[r2SCAN+rVV10] Bi5S7 (space group C2/m, No. 12): bulk elastic modulus = 44 GPa
[r²SCAN] SSc2Zn (space group P63/mmc, No. 194): bulk elastic modulus = 82 GPa
[r2SCAN+rVV10] PaP2 (protactinium diphosphide) (space group P4/nmm, No. 129): bulk elastic modulus = 133 GPa
[r²SCAN] Er2O7Pt2 (space group Fd-3m, No. 227): bulk elastic modulus = 217 GPa